Calculated properties

| compound | symmetry | case | functional | result | measured |
|---|---|---|---|---|---|
| Rh3Sc (L12) at Sc richness 0.2 | - | - | VASP (PBEsol) | A_{100}/A_total 17.3 %; dominant-facet area fraction 50.9 %; mean work function ⟨φ⟩ 4.08 eV; average surface stress 1.75 N/m | - |
| MnP-type iron(III) phosphide | - | spin-paired calculation | DFT-r2SCAN | enthalpy of formation -0.37 eV/atom | FeP (Pnma): formation enthalpy -28 kcal/mol (298 K) |
| rhombohedral Al1 In1 O3 | R3c | - | DFT-r2SCAN | crystal density 6.20 g/cm³; ΔE vs. competing phases 60 meV/atom; E_coh 5.42 eV/atom | - |
| GaAs, doped with 10^20.25 cm⁻³ Zn, grown at 1000 °C with anion share 0.7 and 10^−1 bar of hydrogen, annealed at 475 °C | - | - | VASP (PBEsol with hybrid band edges) | log10 hole carrier concentration (cm-3) 20.19; acceptor level measured from the valence-band edge 0.0223 eV; log10 of the compensating charge concentration in cm⁻³ 19.12; supersaturation Δμ -0.0935 eV | - |
| solid solution of 5 mol% GaP in GaAs, Ge-doped at a level of 10^17.9 cm⁻³, after growth at 1000 °C with anion share 0 | - | - | Our DFT code (r2SCAN) | log10 hole carrier concentration (cm-3) 17.97; acceptor level measured from the valence-band edge 0.0363 eV; supersaturation Δμ -1.10 eV | - |
| monoclinic Ag11 Bi1 | C2/m | (001)-oriented surface | DFT-PBEsol | vacuum work function 4.18 eV | - |
| CsK2BN2 | I4/mmm | - | DFT-HSE06 | computed lowest direct bandgap 3.04 eV | - |
| orthorhombic Ca1 Li2 O2 | Pnma | - | DFT-r2SCAN | magnetization M 0.00 μ_B/atom | - |
| 7e15 cm-3 doped 2H-AlN of thickness 5 µm | - | - | DFT-PBEsol | energy relative to the phase-separated binaries 0.0 meV/atom | - |
| monoclinic Au1 Lu6 Na5 S12 | C2 | - | DFT-r2SCAN | enthalpy of formation -1.98 eV/atom | - |
| HfO2: monoclinic HfO2 with 1 C, 1 N and 1 H added, and 1 O removed, structure 177e95 | - | - | Our DFT code (PBEsol) | E − E_start -7.21 eV | - |
| trigonal dilithium hexafluorozirconate | - | - | r2SCAN+rVV10 | crystal density 3.75 g/cm³; ΔE vs. competing phases 6 meV/atom; E_coh 5.32 eV/atom | - |
| tetragonal H5 Mg1 Y1 | P4/mmm | - | DFT-r2SCAN | atomic volume 8.7 A^3/atom | - |
| tetragonal Ga2 Zr3 | P4/mbm | - | DFT-r2SCAN | elastic shear modulus 72 GPa; elastic modulus (E) 178 GPa | - |
| Ge–30% Si alloy with gallium doping of 10^15.2 cm⁻³, grown at 700 °C under a hydrogen partial pressure of 10^−2 bar and post-annealed at 675 °C | - | - | VASP (PBEsol) | log10 hole carrier concentration (cm-3) 18.89; supersaturation Δμ -1.51 eV | - |
| orthorhombic F6 Pb2 Zn1 | Cmce | - | DFT-r2SCAN | crystal density 8.02 g/cm³; ΔE vs. competing phases -6 meV/atom; E_coh 3.95 eV/atom | - |